DFT results

crystal  symmetry  case  functional  remark  result
Zn4B6O12Se  I-43m  neutral V_Se, Se-rich limit  DFT (r2SCAN)  -  defect formation energy without geometry optimisation 4.90 eV; change in total magnetic moment 0.0 Bohr magnetons
Ag3NbSe2S2  Cmm2  Ag_Nb  r²SCAN+rVV10 with HSE06 band edges  further charges may be stable  zero-phonon line for electron capture in charge state 0 1.32 eV; d_FC (electron capture, initial charge state 0) 0.08 eV; peak photon energy emitted if electron capture by the 0 charge state is radiative 1.24 eV; emission FWHM at 300 K for electron capture in charge state 0 0.15 eV